DFT results

amorphous In-Ga-Zn oxide (In:Ga:Zn = 1:1:2), Zn atom (bonded to 5 O; 3.70 Å from the defect) at an O vacancy holding one H (charge -1; as H on metal; the missing O was bonded to 1 In and 2 Zn; nearest metals Zn at 1.6 Å, Zn at 1.9 Å, In at 2.0 Å, Zn at 3.0 Å and Zn at 3.1 Å); HSE06 on r2SCAN geometries (remark: such values missed their lab check; a learned potential made the glass; it may ionize in a larger cell; metals trap two of the electrons, and in HSE06 such forms are almost never as stable as charge +1); ⁶⁷Zn quadrupole coupling C_Q (eQV_zz/h): -34.3 MHz
amorphous 4:2:3 indium-gallium-zinc oxide, Zn atom (bonded to 5 O; 3.13 Å from the defect) at interstitial H (charge +1; as a hydroxyl; nearest metals Ga at 2.5 Å, In at 2.5 Å, In at 2.6 Å, Ga at 2.7 Å and In at 2.8 Å); r²SCAN (remark: such values missed their lab check; a learned potential made the glass); ⁶⁷Zn quadrupole coupling C_Q (eQV_zz/h): -18.2 MHz; electric field gradient asymmetry parameter: 0.60
non-crystalline Ga-Zn oxide of metal composition Ga:Zn = 1:5, Zn atom (bonded to 4 O; 3.66 Å from the defect) at interstitial H (charge -1; as H on metal; nearest metals Ga at 1.6 Å, Zn at 2.0 Å, Zn at 2.8 Å, Zn at 2.9 Å and Zn at 3.1 Å); r²SCAN (remark: such values missed their lab check; a learned potential made the glass; usually not the lowest form at this charge; includes a lasting rearrangement of the glass); ⁶⁷Zn quadrupole coupling C_Q (eQV_zz/h): -13.9 MHz; electric field gradient asymmetry parameter: 0.42
amorphous 1:1:4 indium-gallium-zinc oxide, Zn atom (bonded to 4 O; 1.89 Å from the defect) at an O vacancy holding one H (charge -1; as H on metal; the missing O was bonded to 4 Zn; nearest metals Zn at 1.9 Å, Zn at 2.1 Å, Zn at 2.1 Å, Zn at 2.8 Å and Zn at 3.0 Å); r²SCAN (remark: such values missed their lab check; a learned potential made the glass; it may ionize in a larger cell; metals trap two of the electrons, and in HSE06 such forms are almost never as stable as charge +1); ⁶⁷Zn quadrupole coupling C_Q (eQV_zz/h): 36.0 MHz; electric field gradient asymmetry parameter: 0.43
amorphous InGaZnO4 of low density (4.75 g/cm³), Zn atom (bonded to 4 O; 3.53 Å from the defect) at an O vacancy (charge +2; the missing O was bonded to 1 In, 1 Ga and 1 Zn; nearest metals In at 2.3 Å, Zn at 2.4 Å, Ga at 2.7 Å, Zn at 2.9 Å and Zn at 3.5 Å); LAK on r2SCAN geometries (remark: such values missed their lab check; a learned potential made the glass; includes a lasting rearrangement of the glass); ⁶⁷Zn quadrupole coupling C_Q (eQV_zz/h): -23.5 MHz
non-crystalline Ga-Zn oxide of metal composition Ga:Zn = 1:1, Zn atom (bonded to 4 O; 2.27 Å from the defect) at interstitial H (charge -1; as H on metal; nearest metals Zn at 1.7 Å, Zn at 1.9 Å, Zn at 2.3 Å, Zn at 2.8 Å and Zn at 3.0 Å); LAK on r2SCAN geometries (remark: such values missed their lab check; a learned potential made the glass; usually not the lowest form at this charge; includes a lasting rearrangement of the glass); ⁶⁷Zn quadrupole coupling C_Q (eQV_zz/h): -21.1 MHz
amorphous In-Ga-Zn oxide (In:Ga:Zn = 3:1:2), Zn atom (bonded to 5 O; 3.47 Å from the defect) at an O vacancy (charge +2; the missing O was bonded to 2 In and 1 Ga; nearest metals Ga at 2.4 Å, In at 2.6 Å, Ga at 3.2 Å, In at 3.3 Å and Zn at 3.4 Å); HSE06 on r2SCAN geometries (remark: such values missed their lab check; a learned potential made the glass; the sign means little, as η is near 1); ⁶⁷Zn quadrupole coupling C_Q (eQV_zz/h): -22.1 MHz
non-crystalline In-Zn oxide of metal composition In:Zn = 1:1, Zn atom (bonded to 4 O; 3.40 Å from the defect) at an O vacancy (charge 0; the missing O was bonded to 3 In and 1 Zn; nearest metals In at 2.0 Å, In at 2.4 Å, Zn at 2.6 Å, In at 2.8 Å and Zn at 3.4 Å); HSE06 on r2SCAN geometries (remark: such values missed their lab check; a learned potential made the glass); ⁶⁷Zn quadrupole coupling C_Q (eQV_zz/h): -16.6 MHz
amorphous 1:4:1 indium-gallium-zinc oxide, Zn atom (bonded to 4 O; 2.61 Å from the defect) at an O vacancy holding two H (charge +2; as one H on metal and a hydroxyl; the missing O was bonded to 3 Ga; nearest metals Ga at 1.8 Å, Ga at 2.4 Å, Ga at 2.8 Å, Ga at 2.9 Å and Ga at 3.1 Å); r²SCAN (remark: such values missed their lab check; a learned potential made the glass; the sign means little, as η is near 1); ⁶⁷Zn quadrupole coupling C_Q (eQV_zz/h): 16.4 MHz; electric field gradient asymmetry parameter: 0.90
amorphous In-Ga-Zn oxide (In:Ga:Zn = 1:3:2), Zn atom (bonded to 4 O; to 5 O without the defect; 2.74 Å from the defect) at an O vacancy (charge 0; the missing O was bonded to 1 In, 1 Ga and 2 Zn; nearest metals Ga at 1.4 Å, Zn at 1.4 Å, In at 2.5 Å, Zn at 2.7 Å and Zn at 3.4 Å); r²SCAN (remark: such values missed their lab check; a learned potential made the glass); ⁶⁷Zn quadrupole coupling C_Q (eQV_zz/h): 27.5 MHz; electric field gradient asymmetry parameter: 0.42
amorphous 2:1:3 indium-gallium-zinc oxide, Zn atom (bonded to 5 O; 3.49 Å from the defect) at interstitial H (charge -1; as H on metal; nearest metals Ga at 1.6 Å, Ga at 2.0 Å, Zn at 2.6 Å, Zn at 3.1 Å and In at 3.3 Å); HSE06 on r2SCAN geometries (remark: such values missed their lab check; a learned potential made the glass; usually not the lowest form at this charge; the sign means little, as η is near 1); ⁶⁷Zn quadrupole coupling C_Q (eQV_zz/h): -15.5 MHz
amorphous 1:2:1 indium-gallium-zinc oxide, Zn atom (bonded to 4 O; to 5 O without the defect; 3.05 Å from the defect) at interstitial H (charge -1; as a hydroxyl; nearest metals Ga at 2.4 Å, In at 2.5 Å, Ga at 2.8 Å, Ga at 2.9 Å and In at 3.0 Å); r²SCAN (remark: such values missed their lab check; a learned potential made the glass; it may ionize in a larger cell; metals trap two of the electrons, and in HSE06 such forms are almost never as stable as charge +1; includes a lasting rearrangement of the glass); ⁶⁷Zn quadrupole coupling C_Q (eQV_zz/h): 29.6 MHz; electric field gradient asymmetry parameter: 0.85
non-crystalline In-Zn oxide of metal composition In:Zn = 1:5, Zn atom (bonded to 4 O; 3.62 Å from the defect) at an O vacancy holding one H (charge -1; as H on metal; the missing O was bonded to 3 In; nearest metals In at 2.1 Å, In at 2.1 Å, In at 2.3 Å, In at 3.5 Å and Zn at 3.5 Å); LAK on r2SCAN geometries (remark: such values missed their lab check; a learned potential made the glass; it may ionize in a larger cell; metals trap two of the electrons, and in HSE06 such forms are almost never as stable as charge +1); ⁶⁷Zn quadrupole coupling C_Q (eQV_zz/h): -15.8 MHz
amorphous 2:1:1 indium-gallium-zinc oxide, Zn atom (bonded to 4 O; 3.40 Å from the defect) at interstitial H (charge -1; as a hydroxyl; nearest metals In at 2.6 Å, In at 2.6 Å, Ga at 2.6 Å, In at 3.0 Å and In at 3.1 Å); r²SCAN (remark: such values missed their lab check; a learned potential made the glass; it may ionize in a larger cell; metals trap two of the electrons, and in HSE06 such forms are almost never as stable as charge +1; includes a lasting rearrangement of the glass); ⁶⁷Zn quadrupole coupling C_Q (eQV_zz/h): 18.4 MHz; electric field gradient asymmetry parameter: 0.49
amorphous In-Ga-Zn oxide (In:Ga:Zn = 5:1:6), Zn atom (bonded to 4 O at 1.94 to 2.00 Å), defect-free, quenched sample 1; HSE06 on r2SCAN geometries (remark: such values missed their lab check; a learned potential made the glass; the sign means little, as η is near 1); ⁶⁷Zn quadrupole coupling C_Q (eQV_zz/h): -18.1 MHz
non-crystalline In-Zn oxide of metal composition In:Zn = 2:1, Zn atom (bonded to 4 O; 3.90 Å from the defect) at interstitial H (charge +1; as a hydroxyl; nearest metals In at 2.6 Å, In at 2.6 Å, Zn at 2.7 Å, Zn at 2.8 Å and Zn at 3.0 Å); LAK on r2SCAN geometries (remark: such values missed their lab check; a learned potential made the glass; includes a lasting rearrangement of the glass); ⁶⁷Zn quadrupole coupling C_Q (eQV_zz/h): -21.8 MHz
non-crystalline In-Zn oxide of metal composition In:Zn = 1:3, Zn atom (bonded to 4 O at 1.95 to 2.09 Å), melt-quench model no. 1, without defects; r²SCAN (remark: such values missed their lab check; a learned potential made the glass); ⁶⁷Zn quadrupole coupling C_Q (eQV_zz/h): 21.9 MHz; electric field gradient asymmetry parameter: 0.80
amorphous 5:1:3 indium-gallium-zinc oxide, Zn atom (bonded to 4 O; 3.73 Å from the defect) at interstitial H (charge -1; as H on metal; nearest metals In at 1.8 Å, In at 2.3 Å, In at 2.4 Å, Zn at 2.7 Å and In at 3.4 Å); r²SCAN (remark: such values missed their lab check; a learned potential made the glass; usually not the lowest form at this charge; includes a lasting rearrangement of the glass); ⁶⁷Zn quadrupole coupling C_Q (eQV_zz/h): 18.3 MHz; electric field gradient asymmetry parameter: 0.09
non-crystalline Ga-Zn oxide of metal composition Ga:Zn = 1:2, Zn atom (bonded to 4 O; 3.02 Å from the defect) at an O vacancy holding two H (charge 0; as two H on metals; the missing O was bonded to 1 Ga and 3 Zn; nearest metals Zn at 1.6 Å, Ga at 1.9 Å, Zn at 1.9 Å, Zn at 3.0 Å and Zn at 3.2 Å); LAK on r2SCAN geometries (remark: such values missed their lab check; a learned potential made the glass); ⁶⁷Zn quadrupole coupling C_Q (eQV_zz/h): -26.8 MHz
amorphous Ga-Zn oxide (Ga:Zn = 5:1), Zn atom (bonded to 3 O; to 4 O without the defect; 3.97 Å from the defect) at an O vacancy holding one H (charge +1; as H on metal; the missing O was bonded to 3 Ga; nearest metals Ga at 1.7 Å, Ga at 1.8 Å, Ga at 2.2 Å, Ga at 3.5 Å and Ga at 3.5 Å); r²SCAN (remark: such values missed their lab check; a learned potential made the glass); ⁶⁷Zn quadrupole coupling C_Q (eQV_zz/h): 45.3 MHz; electric field gradient asymmetry parameter: 0.70
amorphous In-Ga-Zn oxide (In:Ga:Zn = 2:1:2), Zn atom (neighbours O at 1.97, 2.01 and 2.03 Å; H at 1.61 Å; nearest metal Ga at 3.05 Å; 1.61 Å from the defect) at an O vacancy holding two H (charge +2; as one H on metal and a hydroxyl; the missing O was bonded to 2 In, 1 Ga and 1 Zn; nearest metals Zn at 1.9 Å, In at 2.2 Å, Ga at 2.4 Å, In at 2.6 Å and Zn at 3.2 Å); r²SCAN (remark: such values missed their lab check; a learned potential made the glass); ⁶⁷Zn quadrupole coupling C_Q (eQV_zz/h): -19.3 MHz; electric field gradient asymmetry parameter: 0.86
amorphous 1:3:6 indium-gallium-zinc oxide, Zn atom (bonded to 4 O; 3.05 Å from the defect) at interstitial H (charge -1; as a hydroxyl; nearest metals Zn at 2.5 Å, Zn at 2.5 Å, Zn at 2.6 Å, Zn at 2.8 Å and Zn at 3.0 Å); r²SCAN (remark: such values missed their lab check; a learned potential made the glass; it may ionize in a larger cell; metals trap two of the electrons, and in HSE06 such forms are almost never as stable as charge +1); ⁶⁷Zn quadrupole coupling C_Q (eQV_zz/h): -22.7 MHz; electric field gradient asymmetry parameter: 0.78